formula  space group  functional  result
orthorhombic Ra2MnPuO6  #69  r2SCAN+U  nearest neighbours (Mn–O) 1.93 Å; nearest neighbours (Pu–O) 1.99 Å; nearest neighbours (Ra–O) 2.96 Å
orthorhombic KLaPaS4  #74  r2SCAN+rVV10  hole mass (along a) 10 m_e